Calculated properties

HSE06+D3 gives monoclinic TeO2 [C2/c] (+3% shear strain between [100] and [010]) a ⟨dNN⟩ of 1.904 Å, a shortest O–neighbor distance in the first coordination shell of 1.902 Å and a longest O–neighbour distance in the first coordination sphere of 2.078 Å. DFT-r2SCAN predicts that monoclinic Au4BSi [C2/m] (on the lattice of Pt4BSi) has a ⟨dNN⟩ of 2.250 Å and a mean distance d_avg of the 10 nearest atoms from the Au site of 2.631 Å. DFT-r2SCAN predicts that hexagonal PdTiSc [P-62m] (on the lattice of ScTiNi) has a ⟨dNN⟩ of 2.539 Å and an average distance from the Pd site to its first coordination shell of 2.580 Å. DFT-r2SCAN predicts that tetragonal CdSn4S4Te [I4/m] (on the lattice of Pb4CdS4Te) has a ⟨dNN⟩ of 2.638 Å and a mean distance d_avg of the 6 nearest atoms from the Sn site of 3.061 Å. DFT-HSE06 gives orthorhombic HgCd3Te4 [Fmm2] (+1.5% uniaxial strain along [110], other dimensions held) a ⟨dNN⟩ of 2.851 Å, a shortest Cd–neighbor distance in the first coordination shell of 2.851 Å and a longest Cd–neighbour distance in the first coordination sphere of 2.859 Å. DFT-r2SCAN predicts that monoclinic Al9Cu2 [P2_1/c] (+6.75% shear strain between [010] and [100]) has a ⟨dNN⟩ of 2.485 Å, a shortest Al–neighbor distance in the first coordination shell of 2.429 Å and a longest Al–neighbour distance in the first coordination sphere of 3.273 Å. DFT-r2SCAN predicts that trigonal PbCoRuO6 [P312] (-2.25% uniaxial strain along [0001], other dimensions held) has a ⟨dNN⟩ of 1.923 Å, a shortest Ru–neighbor distance in the first coordination shell of 1.913 Å and a longest Ru–neighbour distance in the first coordination sphere of 1.913 Å. DFT-r2SCAN predicts that orthorhombic Sn3NiRu2 [Cmmm] (on the lattice of Fe2NiSn3) has a ⟨dNN⟩ of 2.626 Å and a mean distance d_avg of the 10 nearest atoms from the Ru site of 2.678 Å. DFT-r2SCAN predicts that tetragonal SnGaIr2Fe4 [P-4m2] (on the lattice of Fe4Ir2GaGe) has a ⟨dNN⟩ of 2.541 Å and a mean distance d_avg of the 8 nearest atoms from the Sn site of 2.600 Å. DFT-HSE06 gives triclinic CsB3S5 [P1] (+3% uniaxial strain along [100], other dimensions held) a ⟨dNN⟩ of 2.018 Å, a shortest Cs–neighbor distance in the first coordination shell of 3.600 Å and a longest Cs–neighbour distance in the first coordination sphere of 4.438 Å. DFT-HSE06 gives RaSb2O6 [P-31m] (+3% biaxial strain in the (0001) plane, other dimensions held) a ⟨dNN⟩ of 2.117 Å, a shortest Sb–neighbor distance in the first coordination shell of 2.023 Å and a longest Sb–neighbour distance in the first coordination sphere of 2.023 Å. DFT-r2SCAN gives orthorhombic SnCoCuAg [Pmmm] (+4.5% shear strain between [010] and [100]) a ⟨dNN⟩ of 2.585 Å, a shortest Cu–neighbor distance in the first coordination shell of 2.585 Å and a longest Cu–neighbour distance in the first coordination sphere of 2.906 Å. DFT-r2SCAN predicts that hexagonal AgCuBi2O4 [P-6m2] (on the lattice of Y2CuAgO4) has a ⟨dNN⟩ of 1.981 Å and a mean distance d_avg of the 6 nearest atoms from the Bi site of 2.309 Å. DFT-PBEsol predicts that orthorhombic GaRe5 [Cmmm] (on the lattice of Mn5Ga) has a ⟨dNN⟩ of 2.428 Å and an average distance from the Re site to its first coordination shell of 2.576 Å. DFT-PBEsol gives trigonal Pt2RhMo5 [P3m1] (on the lattice of Ru5RhPt2) a ⟨dNN⟩ of 2.626 Å and a mean distance d_avg of the 12 nearest atoms from the Mo site of 2.700 Å. DFT-r2SCAN predicts that monoclinic Ru5Nb4Ta [P2/m] (+2.4% uniaxial strain along [001], other dimensions held) has a ⟨dNN⟩ of 2.664 Å, a shortest Ta–neighbor distance in the first coordination shell of 2.661 Å and a longest Ta–neighbour distance in the first coordination sphere of 2.668 Å. r²SCAN+D3(BJ) gives cinnabar-type HgSe (+3.6% shear strain between [11-20] and [1-100]) (remark: doubtful: two programs disagree under rev-vdW-DF2) a ⟨dNN⟩ of 2.526 Å, a shortest Se–neighbor distance in the first coordination shell of 2.525 Å and a longest Se–neighbour distance in the first coordination sphere of 2.531 Å. DFT-r2SCAN gives Cr6FeCoB4 [Amm2] (+1.6% biaxial strain in the (001) plane, other dimensions held) a ⟨dNN⟩ of 2.154 Å, a shortest B–neighbor distance in the first coordination shell of 2.088 Å and a longest B–neighbour distance in the first coordination sphere of 2.209 Å. DFT-r2SCAN gives monoclinic Al2Cd5 [C2/c] (on the lattice of Ag5Al2) a ⟨dNN⟩ of 2.779 Å and a mean distance d_avg of the 12 nearest atoms from the Cd site of 2.871 Å. DFT-HSE06 gives tetragonal Pb2SeS [P4/mmm] (+3% shear strain between [001] and [110]) a ⟨dNN⟩ of 3.036 Å, a shortest Pb–neighbor distance in the first coordination shell of 3.036 Å and a longest Pb–neighbour distance in the first coordination sphere of 3.038 Å. DFT-r2SCAN gives orthorhombic SnMg2K2Rb2Si [Amm2] (on the lattice of Rb2K2Cd2SnSi) a ⟨dNN⟩ of 3.139 Å and a mean distance d_avg of the 2 nearest atoms from the Mg site of 2.657 Å. DFT-PBEsol predicts that monoclinic Al7Ni2Co3Pt2 [P2/m] (+3% shear strain between [010] and [100]) has a ⟨dNN⟩ of 2.457 Å, a shortest Pt–neighbor distance in the first coordination shell of 2.569 Å and a longest Pt–neighbour distance in the first coordination sphere of 2.940 Å. DFT-PBEsol gives trigonal Al2CrZr3C2 [P3m1] (on the lattice of Ta3CrAl2C2) a ⟨dNN⟩ of 2.260 Å and a mean distance d_avg of the 3 nearest atoms from the Zr site of 2.188 Å. DFT-r2SCAN gives cubic Cu3Ge [Pm-3m] (+2.25% shear strain between [001] and [110]) a ⟨dNN⟩ of 2.577 Å, a shortest Ge–neighbor distance in the first coordination shell of 2.577 Å and a longest Ge–neighbour distance in the first coordination sphere of 2.619 Å. DFT-r2SCAN predicts that tetragonal CuRuW [I4mm] (+2% biaxial strain in the (110) plane, other dimensions held) has a ⟨dNN⟩ of 2.624 Å, a shortest W–neighbor distance in the first coordination shell of 2.610 Å and a longest W–neighbour distance in the first coordination sphere of 3.168 Å. DFT-r2SCAN predicts that tetragonal SnCu4Mg3 [I4/mmm] (on the lattice of Mg3Cu4Al) has a ⟨dNN⟩ of 2.642 Å and a mean distance d_avg of the 8 nearest atoms from the Sn site of 2.698 Å. r²SCAN+D3(BJ) predicts that tetragonal OF2 [P4_2/mnm] has a ⟨dNN⟩ of 1.740 Å, a lattice parameter c of 2.477 Å and a d_min(O–any atom) of 1.740 Å. DFT-r2SCAN gives BeHg4Se5 [I-4] (+1.6% biaxial strain in the (100) plane, other dimensions held) a ⟨dNN⟩ of 2.487 Å, a shortest Be–neighbor distance in the first coordination shell of 2.280 Å and a longest Be–neighbour distance in the first coordination sphere of 2.286 Å. DFT-r2SCAN gives Pd2AuSn [Pmmm] (on the lattice of Pd2CuSn) a ⟨dNN⟩ of 2.758 Å and a mean distance d_avg of the 12 nearest atoms from the Au site of 2.808 Å. r²SCAN+rVV10 gives Sn3Si5C6Ge2 [P3m1] (+1.6% biaxial strain in the (0001) plane, other dimensions held) a ⟨dNN⟩ of 2.021 Å and a shortest Si–neighbor distance in the first coordination shell of 1.864 Å. DFT-PBEsol gives FeAl [Pm-3m] (+2% uniaxial strain along [110], other dimensions held) a ⟨dNN⟩ of 2.464 Å, a shortest Al–neighbor distance in the first coordination shell of 2.464 Å and a longest Al–neighbour distance in the first coordination sphere of 2.497 Å. DFT-r2SCAN predicts that orthorhombic Pb4ZnSeTe4 [Imm2] (on the lattice of ZnHg4SeTe4) has a ⟨dNN⟩ of 2.723 Å and a mean distance d_avg of the 4 nearest atoms from the Pb site of 2.853 Å.